Simulation summary

| formula | space group | case | theory | remark | result |
|---|---|---|---|---|---|
| VN | P-6m2 | interstitial Ir | RPBE on r²SCAN geometries | not checked against measurements; it pushes an atom of N off its site | solution energy (against bulk Ir) 12.57 eV |
| Ni₂Al₃ | P3̄m1, no. 164 | substitutional niobium impurity at the aluminum site (NbAl), the lowest of the inequivalent sites, rich limits set by the pure elements or spontaneous vacancies, ignoring other compounds | optB86b-vdW on r²SCAN geometries | not checked against measurements | solution energy (Ni-rich, Nb from bulk Nb) 0.68 eV; solution energy (Al-rich, Nb from bulk Nb) 1.71 eV |
| ScAl | Pm3̄m, no. 221 | substitutional titanium impurity at the scandium site (TiSc), rich limits set by the pure elements or spontaneous vacancies, ignoring other compounds | PBEsol on r²SCAN geometries | not checked against measurements | solution energy (Sc-rich, Ti from bulk Ti) 0.58 eV; solution energy (Al-rich, Ti from bulk Ti) -0.36 eV |
| a-SiO₂ (low density) containing one interstitial Ga atom | - | charge 0, mean over cells' lowest sites | DFT (r2SCAN) | not checked against measurements; the glass is a bond-switching model | solution energy (against bulk Ga) 2.54 eV; solution energy (against a free Ga atom) -0.30 eV |
| Al₃Sc | Pm3̄m, no. 221 | substitutional rhenium impurity at the aluminum site (ReAl) | optB86b-vdW on r²SCAN geometries | not checked against measurements | solution energy (against bulk Re and bulk Al) 0.61 eV |
| MoN | Pnma, no. 62 | substitutional germanium impurity at the molybdenum site (GeMo), rich limits set by the pure elements or spontaneous vacancies, ignoring other compounds | PBEsol on r²SCAN geometries | not checked against measurements; the perfect host can distort, which makes this less sure | solution energy (Mo-rich, Ge from bulk Ge) 3.40 eV; solution energy (N-rich, Ge from bulk Ge) 2.33 eV |
| NiSi₂ | Fm3̄m, no. 225 | substitutional ruthenium impurity at the silicon site (RuSi), rich limits set by the pure elements or spontaneous vacancies, ignoring other compounds | optB86b-vdW on r²SCAN geometries | not checked against measurements | solution energy (Ni-rich, Ru from bulk Ru) -0.42 eV; solution energy (Si-rich, Ru from bulk Ru) 0.07 eV |
| excess Sn atom in non-crystalline W₂N | - | relaxed from the largest voids, mean over sites | RPBE on r²SCAN geometries | not checked against measurements; a learned potential made the glass; an estimate, as the glass settled further at some sites; the glass settled further at some sites | solution energy (against bulk Sn) 1.24 eV |
| amorphous-phase Zr₂Al₂O₇ | - | one Ar atom, at one cell's lowest site, centred 2.5 Å from the nearest atom of the undisturbed glass, closest contact Ar to O 2.64 Å | r²SCAN on r²SCAN+rVV10 geometries | not checked against measurements; a learned potential made the glass | solution energy (from the free gas, negative if bound) 1.40 eV |
| ZrSi2 | Cmcm | Cd on Zr's site | PBEsol on r²SCAN geometries | not checked against measurements | solution energy (against bulk Cd and bulk Zr) 4.76 eV |
| WSi₂ | I4/mmm, no. 139 | substitutional calcium impurity at the silicon site (CaSi) | DFT (r2SCAN) | not checked against measurements; may not be converged with the cell's size | solution energy (against bulk Ca and bulk Si) 3.89 eV |
| Mo₃Si | Pm3̄n, no. 223 | Br bound to the Mo vacancy, Br next to 6 Mo and 3 Si, including the vacancy's formation, Br taken from HBr with release of H2, removed Mo referred to the pure element | PBEsol on rescaled r²SCAN geometries | not checked against measurements | solution energy (without zero-point energy) 4.94 eV; solution energy (with zero-point energy from r2SCAN) 4.94 eV |